DFT-r2SCAN predicts that Pd17Se15 in Pm-3m (at 600 K) has a heat-carrier mean free path (median) of 21 nm, a median group velocity of heat-carrying phonons of 1.8 km s⁻¹ and a median heat-carrier lifetime of 9.4 ps.
DFT-r2SCAN predicts that Ir2Si in Pnma (T = 300 K) has a heat-carrier mean free path (median) of 16 nm, a median group velocity of heat-carrying phonons of 1.9 km s⁻¹ and a median heat-carrier lifetime of 10 ps.
r2SCAN+U gives 1:2 ordered perovskite barium cobalt niobate (T = 600 K) a heat-carrier mean free path (median) of 11 nm, a median group velocity of heat-carrying phonons of 2.9 km s⁻¹ and a median heat-carrier lifetime of 3.2 ps.
DFT-r2SCAN predicts that Na2Ge3P3 in C2/m (at 300 K) has a heat-carrier mean free path (median) of 15 nm, a median group velocity of heat-carrying phonons of 2.3 km s⁻¹ and a median heat-carrier lifetime of 6.0 ps.
r2SCAN+rVV10 gives Ba2MgSe3 in Pnma (T = 300 K) a heat-carrier mean free path (median) of 21 nm, a median group velocity of heat-carrying phonons of 1.8 km s⁻¹ and a median heat-carrier lifetime of 11 ps.
r2SCAN+U gives nickel hexafluorosilicate in R-3 (T = 600 K) a heat-carrier mean free path (median) of 16 nm, a median group velocity of heat-carrying phonons of 3.6 km s⁻¹ and a median heat-carrier lifetime of 3.9 ps.
r2SCAN+rVV10 predicts that CsSm2CuSe4 in Cmcm (T = 300 K) has a heat-carrier mean free path (median) of 35 nm, a median group velocity of heat-carrying phonons of 1.8 km s⁻¹ and a median heat-carrier lifetime of 17 ps.
r2SCAN+rVV10 predicts that Ca3Sn2S7 in P6_3 (T = 600 K) has a heat-carrier mean free path (median) of 24 nm, a median group velocity of heat-carrying phonons of 2.5 km s⁻¹ and a median heat-carrier lifetime of 7.0 ps.
DFT-r2SCAN gives ZnTiNb2O8 in P2 (T = 300 K) a heat-carrier mean free path (median) of 13 nm, a median group velocity of heat-carrying phonons of 3.1 km s⁻¹ and a median heat-carrier lifetime of 3.8 ps.
DFT-r2SCAN gives praseodymium niobate in C2/c (T = 600 K) a heat-carrier mean free path (median) of 3.5 nm, a median group velocity of heat-carrying phonons of 2.9 km s⁻¹ and a median heat-carrier lifetime of 1.3 ps.
DFT-r2SCAN predicts that LiCuO in I4/mmm (T = 300 K) has a heat-carrier mean free path (median) of 48 nm, a median group velocity of heat-carrying phonons of 2.6 km s⁻¹ and a median heat-carrier lifetime of 14 ps.
DFT-r2SCAN predicts that PtIn6Ga2O8 in Fm-3m (at 300 K) has a heat-carrier mean free path (median) of 140 nm, a median group velocity of heat-carrying phonons of 3.0 km s⁻¹ and a median heat-carrier lifetime of 37 ps.